Calculated properties

Calculations on the FePt<sub>2</sub>(0 0 1) surface (I4/mmm) (t<sub>film</sub> = 22.6 Å) with MS-B86bl yield a net magnetization of 1.27 μB per atom. Calculations on Pd8Ag5Au (C2/m) with EAM (force field) yield an isotropic aggregate V<sub>S</sub> of 1.820 km s⁻¹ and a Θ<sub>D</sub> (elastic) of 245.2 K. Calculations on a silicon atom occupying a carbon lattice site (Si<sub>C</sub>) in ζ-Fe2N-type W<sub>2</sub>C (1/8 substitution) with SCAN+rVV10 yield a mean density of states in a window of roughly ±0.4 eV centred on E<sub>F</sub> of 0.470 states/eV per atom. Calculations on the (100) surface of MoPtNi2 (I-4m2) (5.4 Å film) with HSE06 yield a work function of 4.89 eV. Calculations on Sc<sub>5</sub>MoN<sub>6</sub> (C2/m) with PBEsol+DMFT yield a highest long-lived on-site d-electron moment in the paramagnetic (PM) phase of 0.913 μ_B and a maximum equal-time d-shell moment of 1.899 μ_B. Calculations on ordered CdS<sub>0.6</sub>Se<sub>0.4</sub> (Imm2) with LDA yield a calculated maximum bandgap in the neighbourhood of the Fermi energy of 0.432 eV and a calculated gap between the highest occupied and lowest unoccupied levels of 0.432 eV. Calculations on ScO<sub>2</sub> (C2/m) with HSE06 yield a calculated maximum bandgap in the neighbourhood of the Fermi energy of 5.231 eV and a calculated gap between the highest occupied and lowest unoccupied levels of 5.231 eV. With r2SCAN+SOC, we obtain for the (110) surface of PdAg2GaF6 (P-1) (9.7 Å film) a calculated band-gap energy of 0.00 eV. Calculations on Ru4Al23Pb (Cm) with mBEEF yield a mean density of states in a window of roughly ±0.4 eV centred on E<sub>F</sub> of 0.291 states/eV per atom. Calculations on a neutral Mg vacancy (11-fold site) in SrMg6Zn4 (P-6m2) (33-atom cell, from the pure elements) with r2SCAN+D3(BJ)-ATM yield an energy of formation of 1.41 eV. Calculations on AlIn<sub>3</sub>Ga<sub>2</sub>Te<sub>6</sub> (Cm) with AM05 (remark: doubtful: it includes the strain energy of another functional's geometry) yield a mixing energy relative to In<sub>2</sub>GaTe<sub>3</sub> and Al<sub>2</sub>GaTe<sub>3</sub> in the C2/m structure of -1.330 meV per atom. With HSE06, we obtain for Pb<sub>2</sub>ClF<sub>5</sub> (I4mm) a m<sub>e</sub>* of 0.52 m₀. Calculations on a copper atom occupying a mercury lattice site (Cu<sub>Hg</sub>) in MgHgZn<sub>2</sub>S<sub>4</sub> (I-42m) (1/4 substitution) with EV93 (remark: doubtful) yield a total spin moment m<sub>s</sub> of the cell of 0.425 μ_B and a maximum site-projected spin moment of 0.190 μ_B. Calculations on Cs6TaNbPo8 (P-43m) with MS0 yield a mixing energy relative to Cs<sub>3</sub>TaPo<sub>4</sub> and Cs<sub>3</sub>NbPo<sub>4</sub> in the I-43m structure of 0.010 meV per atom. With PET-OMAD-S (machine-learned potential), we obtain for the ordered LaSe<sub>0.8</sub>S<sub>0.2</sub>(1 1 0) surface (I4/mmm) (t<sub>film</sub> = 6.0 Å) a surface energy σ of 0.49 J/m^2. Calculations on the Heusler MnCu<sub>2</sub>In(1 1 0) surface (t<sub>film</sub> = 6.5 Å) with HSE06 yield a work function of 4.42 eV. With PBEsol, we obtain for NaAuO2 (Cmcm) a calculated band-gap energy of 1.10 eV. Calculations on a lead atom occupying an antimony lattice site (Pb<sub>Sb</sub>) in EuCuSb (P6<sub>3</sub>/mmc) (1/8 substitution) with PBEsol yield a spin polarisation near the Fermi level of 95.03 %, a total spin moment m<sub>s</sub> of the cell of 55.19 μ_B and a maximum site-projected spin moment of 6.805 μ_B. Calculations on a palladium atom occupying a tantalum lattice site (Pd<sub>Ta</sub>) in TaSi<sub>2</sub> (P3<sub>1</sub>12) (1/9 substitution) with r2SCAN yield a mean density of states in a window of roughly ±0.4 eV centred on E<sub>F</sub> of 0.284 states/eV per atom. With r2SCANh, we obtain for Pt substituting for V (site 3 of 4) in SrV4O10 (P-1) (1 in 8) a calculated gap between the highest occupied and lowest unoccupied levels of 1.349 eV, a total spin moment m<sub>s</sub> of the cell of 3 μ_B and a maximum site-projected spin moment of 0.748 μ_B. Calculations on a neutral rhodium vacancy (V<sub>Rh</sub>) (14-fold site) in YRh<sub>4</sub>Ga<sub>2</sub>Al (R-3m) (32-atom host supercell, chemical potentials taken from the elemental phases) with r2SCAN+SOC (remark: doubtful: it includes the strain energy of another functional's geometry) yield an energy of formation of 2.15 eV. With MACE-MPA-0 (machine-learned potential), we obtain for a phosphorus atom occupying a nitrogen lattice site (P<sub>N</sub>) (site 3 of 3) in Ti<sub>2</sub>Nb<sub>2</sub>CN<sub>3</sub> (P4mm) (1/12 substitution) a substitutional energy of 1.87 eV. Calculations on the CaMnSb<sub>2</sub>(1 0 1) surface (P4/nmm) (t<sub>film</sub> = 7.9 Å) with PBEsol (remark: not the ground state) yield an average nearest-neighbor distance of 2.744 Å, a geometric slab thickness excluding atomic radii of 6.393 Å and a closest atom–atom distance of 2.416 Å. With r2SCAN+SOC, we obtain for Ge substituting for Al in Ag2ZnAlTe4 (I-4) (1 in 4) a mean density of states in a window of roughly ±0.4 eV centred on E<sub>F</sub> of 0.427 states/eV per atom. With r2SCAN+SOC, we obtain for a niobium atom occupying a hafnium lattice site (Nb<sub>Hf</sub>) in Hf<sub>2</sub>Ge (I4/mcm) (1/16 substitution) a mean density of states in a window of roughly ±0.4 eV centred on E<sub>F</sub> of 0.378 states/eV per atom. Calculations on a tungsten atom occupying a germanium lattice site (W<sub>Ge</sub>) in ilmenite-type MgGeO<sub>3</sub> (1/8 substitution) with HSE06 (remark: doubtful: it includes the strain energy of another functional's geometry) yield a substitutional energy of 1.30 eV. Calculations on the SrRh<sub>2</sub>Sn<sub>2</sub>(1 0 0) surface (I4/mmm) (t<sub>film</sub> = 8.8 Å) with rev-vdW-DF2 (remark: doubtful: it includes the strain energy of another functional's geometry) yield a surface energy σ of 1.10 J/m^2. With r2SCAN+D3(BJ), we obtain for a nanosheet of SnSe<sub>5</sub> (C2/m) (thickness 1 layer) a cleavage energy of 0.33 J/m^2. Calculations on a neutral germanium vacancy (V<sub>Ge</sub>) in BaRh<sub>3</sub>Ge<sub>2</sub> (Imma) (36-atom host supercell, chemical potentials taken from the elemental phases) with optB88-vdW (remark: doubtful: it includes the strain energy of another functional's geometry) yield an energy of formation of 1.74 eV. With PBEsol, we obtain for CaCu2As2 (P-3m1) a volume of 18.6 Å^3/atom. With rVV10, we obtain for a neutral sulfur vacancy (V<sub>S</sub>) (site 2 of 2) in Hf<sub>3</sub>S<sub>4</sub>Te<sub>2</sub> (P-3m1) (supercell size: 36 atoms) a mean density of states in a window of roughly ±0.4 eV centred on E<sub>F</sub> of 0.376 states/eV per atom. Calculations on the ordered Hg<sub>0.2</sub>Zn<sub>0.8</sub>Te(1 0 0) surface (I-4m2) (t<sub>film</sub> = 6.5 Å) with r2SCAN yield a surface energy σ of 0.30 J/m^2.